Calculated properties

Within DFT-HSE06, a Rh_Ga center in gallium nitride (GaN) (charge 0, spin 1, about C3v symmetry, nucleus: Ga with 4 N at 1.92 to 1.95 Å, 3.22 Å from the atom with the most spin, mean of 6 alike) (remark: the isotropic part lacks core polarization) is found to have a ⁶⁹Ga isotropic hyperfine coupling of 3.51 MHz and a ⁶⁹Ga anisotropic hyperfine parameter b (A∥ = a + 2b) of -1.09 MHz.